DFT results

crystal, space group, case, method, remark, defect formation energy [eV]
Mn₂Cr₃AlS₈, R3̄m, "neutral manganese on the chromium site (MnCr), 28-atom host supercell, chemical potentials taken from the elemental phases", PET-OMat-S (machine-learned potential), -, 0.51
Co8Cu, I4/mmm, "neutral Co vacancy (next to 10 Co and 2 Cu), 27-atom cell, Cu-rich", DFT (PBEsol), -, 1.96
Ca₃HfPd₄, P4/mmm, "neutral palladium monovacancy (VPd) (8-fold site), 32-atom host supercell, chemical potentials taken from the elemental phases", DFT (PBEsol), -, 1.06
Pd₂AgZn, Fm3̄m, "neutral zinc monovacancy (VZn), 32-atom host supercell, chemical potentials taken from the elemental phases", DFT-LDA, doubtful: it includes the strain energy of another functional's geometry, 2.83
Pd₇In₃, C2/m, "neutral palladium on the indium site (PdIn) (next to 12 Pd), supercell of 30 atoms, under palladium-rich conditions", PET-MAD-S 1.6 (machine-learned potential), -, -0.02
Sr₄SbBr₅, C2/m, "neutral antimony on the bromine site (SbBr) (site 2 of 3), 30-atom host supercell, chemical potentials taken from the elemental phases", DFT (PBEsol), -, 3.77
MnPt₂Se₆, -, "neutral selenium monovacancy (VSe) (next to 1 Mn and 2 Pt) in a sheet, 27-atom host supercell, chemical potentials taken from the elemental phases", PET-OMat-S (machine-learned potential), -, 1.50
Ga5AlN4As2, Cm, "neutral As vacancy (next to 2 Al and 2 Ga), 36-atom cell, from the pure elements", AM05, doubtful: it includes the strain energy of another functional's geometry, 0.23